Simulation summary

Crystal	Case	Theory	Remark	Result
Ge(100)-2×1 with each dimer capped by one OH and one H and all OH aligned along one side of the row	etch step (*Ge)2(*GeH)Ge(OH) + H2O(g) + H2O(g) → (*Ge)2Ge(OH)2 + *GeH2 + H2O(g) (H2O breaking the Ge-Ge dimer bond, with a second H2O as the proton's relay), the Ge whose 2.51 Å bond is severed, initially bonded to O (1.80 Å) and Ge (2.44, 2.45, 2.51 Å), simulation cell of 1.28 nm²	rev-vdW-DF2//r2SCAN+rVV10	r2SCAN+rVV10 missed its lab check on barriers; a higher saddle may lie on the way; the saddle covers only part of the step	intrinsic activation barrier (referenced to the adsorbed reactants) 1.27 eV; barrier height relative to the separated reactants -0.05 eV; transition-state energy relative to the adsorbed products 0.57 eV
α-cristobalite SiO$_{2}$(101) at a hydroxyl coverage of 4.9 nm⁻² (one OH per silanol Si)	reaction O-H* + SiH3Me → O-SiH2Me* + H2 (first ligand exchange), 1.63 nm² surface cell	rev-vdW-DF2//r2SCAN+rVV10	r2SCAN+rVV10 missed its lab check on barriers	transition-state energy above the adsorbed reactants 1.59 eV; E$_{TS}$ relative to the separated reactants 1.29 eV; transition-state energy relative to the adsorbed products 2.24 eV; overall kinetic barrier (largest E$_{later}$ − E$_{earlier}$ over all pairs of states, counting desorption) 1.59 eV